DFT results

When the reaction SiCl4(g) + H* → SiCl3* + HCl(g) (exchange with a surface group; the two bonds swap partners) at a surface Sn atom next to Ge on H-covered Ge(001)-2×1 (2.56 nm² supercell) is calculated with RPBE//r²SCAN+rVV10 (remark: not checked against measurements), the energy of the separated products relative to the separated reactants is 0.54 eV. We ran HSE06-D3(BJ)//r²SCAN+rVV10 on the reaction Al(N2H4)* + N2H4(g) → Al(N2H4)2* at a top Al atom (originally bonded to 6 F) on six-coordinate site of α-AlF₃(011̄2) (1.92 nm² supercell) (remark: not checked against measurements; a state may be metastable) and found that its reaction energy of ligand uptake is -0.03 eV. When an O atom (bonded to 4 In; 2.95 Å from the defect) at an O vacancy (charge +2; the missing O was bonded to 2 In and 2 Zn; nearest metals Zn at 1.7 Å, In at 2.2 Å, In at 2.3 Å, Zn at 2.9 Å and Zn at 3.2 Å) in amorphous In-Zn oxide (In:Zn = 1:2) is calculated with HSE06 on r²SCAN geometries (remark: such values missed their lab check; a learned potential made the glass), the nuclear quadrupole coupling constant C_Q of ¹⁷O is 1.81 MHz. When an O atom (bonded to 2 In and 1 Ga; 3.92 Å from the defect) at an O vacancy holding one H (charge -1; as H on metal; the missing O was bonded to 1 In, 1 Ga and 2 Zn; nearest metals Ga at 1.8 Å, Zn at 1.8 Å, In at 2.4 Å, Zn at 2.4 Å and Ga at 2.6 Å) in amorphous In-Ga-Zn oxide (In:Ga:Zn = 3:2:1) is calculated with HSE06 on r²SCAN geometries (remark: such values missed their lab check; a learned potential made the glass; it may ionize in a larger cell; metals trap two of the electrons, and in HSE06 such forms are almost never as stable as charge +1), the nuclear quadrupole coupling constant C_Q of ¹⁷O is 3.72 MHz.